At the r2SCAN level, NaCa2YPb2 (P-4m2, #115) shows a formation enthalpy of -0.53 eV/atom.